[RPBE//rev-vdW-DF2] the reaction CH3NC* → CH2NC* + H* on Ir(111): barrier height from the adsorbed reactant to the transition state = 1.32 eV
[r2SCAN+rVV10] SH_N defect in free-standing single-layer h-BN (remark: such values missed their lab check): (+/0) CTL above the VBM = -0.50 eV, (+1/0) charge transition level relative to the vacuum level = -6.54 eV, (0/-) CTL above the VBM = 5.38 eV, (0/-1) charge transition level relative to the vacuum level = -0.67 eV
[r2SCAN meta-GGA] Ce-alloyed polar Pca2₁ Hf₀.₅Zr₀.₅O₂ with Ce on 18.8% of cation sites, stress-free, one quasi-random Hf13Zr13Ce6O64 cell, uniform polarization reversal with oxygen crossing the cation planes, through Pbcm (remark: not checked against measurements): ferroelectric switching barrier = 145.5 meV per formula unit, energy difference between the reversed and initial states at fixed dopant positions = 2.1 meV per formula unit, P_sp (half the switching charge along c) = 74.4 μC cm⁻²
[r2SCAN meta-GGA] Zr (P63/mmc), Ir on Zr's site at the I2 stacking fault on (0001): distance between iridium and its closest atom, for Ir on the site nearest the fault plane = 2.7 Å, nearest-neighbor distance of Ir far from the fault = 2.878 Å, relaxation volume at a bulk-like site far from the fault plane = -13.7 Å3
[PBEsol ΔSCF on r2SCAN+rVV10 geometries] pristine α-Al₂O₃(0001), surface Al atom (bonded to 3 O, and to Cl of the adsorbate; 0.5 Å above the adsorbate-free surface's top heavy atom) beside reacted SiMeCl3 (split into CH3Cl2Si (on Al and O) and Cl (on Al)), coverage 0.73 per nm² (remark: its lab check passed, but had no case like this; its calibration, in a metal, may not carry over; other products may be lower): Al 2p3/2 BE (vs. E_vac of the adsorbate-free surface, one-point calibration to experiment) = 77.80 eV
[r2SCAN meta-GGA] amorphous In-Ga-Zn oxide (In:Ga:Zn = 4:1:1), O atom (bonded to 3 In and 1 Zn; 3.69 Å from the defect) at an O vacancy (charge 0; the missing O was bonded to 4 In; nearest metals In at 1.7 Å, In at 1.9 Å, In at 2.4 Å, In at 2.7 Å and In at 3.5 Å) (remark: not checked against measurements; a learned potential made the glass; with the core hole its sign may differ): O 1s XPS binding energy shift (initial-state approximation) referenced to the mean of all O sites in the defect-free film = 0.07 eV, initial-state O 1s core-level binding energy shift relative to the same atom in the defect-free structure = 0.26 eV
[transition-state theory on rev-vdW-DF2//r2SCAN+rVV10] clean Ru(0001), reaction [C2H3O2]* + Ru(dmpd)2 → dmpd* + [C2H3O2]Ru(dmpd)* (Ru(dmpd)2 = bis(2,4-dimethylpentadienyl)ruthenium) at a full inhibitor layer of acetic acid (bound by AcOH → C2H3O2* + ½ H2; 7.6 per nm²), less one molecule per cell,, 1.57 nm² cell, gas at 10 Pa (remark: not checked against measurements; from a constrained structure, not a true saddle; the final products' energy is unknown; with estimated vibrations): log10 of the net turnover frequency in s⁻¹ at 150 °C, neglecting competing reactions = -62.2, log10 of the net turnover frequency in s⁻¹ at 250 °C, neglecting competing reactions = -50.8, log10 of the net turnover frequency in s⁻¹ at 350 °C, neglecting competing reactions = -43.1
[r2SCAN meta-GGA] amorphous 3:1:2 indium-gallium-zinc oxide, Zn atom (bonded to 4 O; 3.98 Å from the defect) at an O vacancy (charge 0; the missing O was bonded to 2 In and 1 Ga; nearest metals In at 1.7 Å, In at 1.9 Å, Ga at 2.3 Å, In at 3.3 Å and In at 3.7 Å) (remark: not checked against measurements; a learned potential made the glass; it may ionize in a larger cell; with the core hole its sign may differ): Zn 1s XPS binding energy shift (initial-state approximation) referenced to the mean of all Zn sites in the defect-free film = -0.17 eV, initial-state Zn 1s core-level binding energy shift relative to the same atom in the defect-free structure = -0.11 eV
[HSE06-D3(BJ)//r2SCAN+rVV10] clean antimony-terminated silicon (001) surface, 2×1, reaction Te (adatom) + Sb (top layer) → Te (top layer) + Sb (adatom) (incorporation of an adatom), 2.36 nm² cell (remark: not checked against measurements): energy change on incorporation (negative if favorable) = 0.72 eV
[harmonic transition-state theory on r2SCAN+rVV10//rev-vdW-DF2] Al(C₂H₅)₃I(ads) → Al(C₂H₅)₃(ads) + I(ads) on Al₃Sc(111) with mixed Al/Sc termination (remark: the same calculation in rev-vdW-DF2 missed its lab check on barriers): log10(k_f/s⁻¹) at 200 °C = 10.9, log10(k_f/s⁻¹) at 300 °C = 11.1, log10(k_f/s⁻¹) at 400 °C = 11.2, log10 of the site-normalized backward rate constant in s⁻¹ at unit coverages, 300 °C = 7.5
[r2SCAN meta-GGA] monoclinic HfO2 (P21/c), N on O's site next to Sn on Hf's site, charge -1, on the O site with 4 Hf at 2.14 to 2.25 Å, atom: Hf with 6 O at 2.06 to 2.26 Å and 1 N at 2.19 Å, 2.2 Å from the defect: ground-state q_Bader(Hf) = 2.61 e, Bader charge difference Δq of Hf (defective minus pristine crystal) = -0.04 e
[HSE06 hybrid DFT] near-interface oxygen vacancy in a-HfO₂/a-InGaZnO₄, 6.3 Å into the amorphous InGaZnO4 from interface 1, at a site bonded to 2 Ga + 1 In (remark: one site in one model; a nearby site is lower; a lower state of another sort isn't counted; includes a wider rearrangement of the stack; not converged with the cell's size; a lower structure may be missing; this method missed its lab check): effective correlation energy U_eff at charge state +1 = -1.61 eV